Computed values

## K2PbO2F2 [I4/mmm]
DFT-r2SCAN results
density ρ: 4.92 g/cm³
formation energy ΔEcp relative to the most competing phases: 81 meV/atom
cohesive energy: 3.71 eV/atom
density of states at the Fermi level: 0.09 per eV per atom

## fergusonite lanthanum niobate [C2/c]
DFT-r2SCAN results
bulk modulus B0: 103 GPa
experimental value: bulk modulus = 111 GPa

## trigonal aluminum hydroxide (Al(OH)3) [P31m]
r2SCAN+rVV10 results
heat of formation: -1.87 eV/atom
experimental value: Al(OH)3 (gibbsite, P21/c): formation enthalpy = -1293 kJ/mol (298 K)

## Ti3Fe13Co4 [I4/mcm]
DFT-r2SCAN results
density ρ: 7.15 g/cm³
formation energy ΔEcp relative to the most competing phases: 364 meV/atom
cohesive energy: 4.51 eV/atom
density of states at the Fermi level: 0.63 per eV per atom

## monoclinic Cu3KSe2 [C2/m]
DFT-r2SCAN results
density ρ: 5.46 g/cm³
formation energy ΔEcp relative to the most competing phases: 23 meV/atom
cohesive energy: 3.45 eV/atom

## cubic Co3CuO12Ru4 [Im-3]
DFT-r2SCAN results
net spin moment: 0.00 μB/atom

## AuIrTeBr2 [C2/m]
r2SCAN+rVV10 results
density ρ: 8.04 g/cm³
cohesive energy: 3.64 eV/atom

## triclinic Cs3Fe5O10 [P1]
r2SCAN+U results
density ρ: 3.84 g/cm³
formation energy ΔEcp relative to the most competing phases: 136 meV/atom